V_O + F near the interface of a-HfO2 on a-In2O3, 1.3 Å into the amorphous In2O3 from interface 1 by r²SCAN (remark: one site in one model; a nearby site is lower; a lower state of another sort isn't counted; a lower structure may be missing; not checked against measurements) -> binding energy of F relative to interstitial F at 5.8 Å into the amorphous In2O3, positive for bound, E_F at the a-In2O3 VBM 0.17 eV, binding energy (positive if bound) relative to interstitial F 5.8 Å into the amorphous In2O3, Fermi level at mid-gap of amorphous In2O3 1.11 eV, E_B, positive when bound, relative to interstitial F 5.8 Å deep in amorphous In2O3, E_F = E_CBM of amorphous In2O3 1.11 eV